Task: estimate the r2SCAN+rVV10 result for Li2AgSb(110)/tin dioxide (110), lattice match 3.
Answer: interfacial work of separation 1.87 J m-2, closest atomic contact across the interface 1.78 Å and interface dipole -1.48 eV

Task: estimate the r2SCAN+rVV10 result for platinum(110)/magnesium tantalate (101) (remark: this method failed a lab check: work of separation).
Answer: interfacial work of separation 1.09 J m-2